At the DFT (r2SCAN) level, Y2Mn2Si2C (space group C2/m) shows a shortest Mn–C bond length of 1.88 angstrom, a shortest Mn–Si bond length of 2.42 angstrom and a shortest Y–C bond length of 2.56 angstrom. According to DFT (r2SCAN), CuSrSF (space group P4/nmm) has a shortest Cu–S bond length of 2.41 angstrom and a shortest Sr–F bond length of 2.45 angstrom. According to DFT (r2SCAN), Au2PtMgO4 (space group P2/m) has a shortest Pt–O bond length of 2.03 angstrom, a shortest Au–O bond length of 2.05 angstrom and a shortest Mg–O bond length of 2.07 angstrom. According to r2SCAN+rVV10, ordered Cd0.5Zn0.5Te (space group P-4m2) has a shortest Zn–Te bond length of 2.65 angstrom and a shortest Cd–Te bond length of 2.80 angstrom. At the r2SCAN+rVV10 level, ordered Ba0.5Sr0.5RuSi (space group P4mm) shows a shortest Ru–Si bond length of 2.36 angstrom, a shortest Sr–Ru bond length of 3.23 angstrom and a shortest Ba–Ru bond length of 3.41 angstrom. According to DFT (r2SCAN), Al3Ni2Mn (space group P4/mmm) has a shortest Ni–Al bond length of 2.47 angstrom and a shortest Mn–Al bond length of 2.65 angstrom. At the DFT (r2SCAN) level, V6CuO15 (space group P-1) shows a shortest V–O bond length of 1.57 angstrom and a shortest Cu–O bond length of 1.85 angstrom. According to DFT (r2SCAN), Fe12Hf2P7 (space group P-6) has a shortest Fe–P bond length of 2.16 angstrom and a shortest Hf–P bond length of 2.74 angstrom. According to r2SCAN+rVV10, WVTe4 (space group Cm) has a shortest V–Te bond length of 2.67 angstrom and a shortest W–Te bond length of 2.68 angstrom. At the DFT (r2SCAN) level, Ta3Ba7O15 (space group P1) shows a shortest Ta–O bond length of 1.86 angstrom and a shortest Ba–O bond length of 2.55 angstrom. According to r2SCAN+rVV10, VMoTe4 (space group Cm) has a shortest V–Te bond length of 2.66 angstrom and a shortest Mo–Te bond length of 2.68 angstrom. According to r2SCAN+U, CoTi2O10P2 (space group P21/c) has a shortest P–O bond length of 1.52 angstrom, a shortest Ti–O bond length of 1.75 angstrom and a shortest Co–O bond length of 2.08 angstrom. According to r2SCAN+rVV10, PtNb2Se7 (space group C2/m) has a shortest Nb–Se bond length of 2.50 angstrom, a shortest Pt–Se bond length of 2.50 angstrom and a minimum Se–Se interatomic distance of 2.61 angstrom. At the r2SCAN+rVV10 level, high-temperature germanium diselenide shows a shortest Ge–Se bond length of 2.35 angstrom. According to r2SCAN+rVV10, Sc2Se3 (scandium(III) selenide) (space group P-3m1) has a shortest Sc–Se bond length of 2.60 angstrom. At the DFT (r2SCAN) level, cubic BaTiO3 (space group Pm-3m) shows a shortest Ti–O bond length of 2.00 angstrom and a shortest Ba–O bond length of 2.82 angstrom.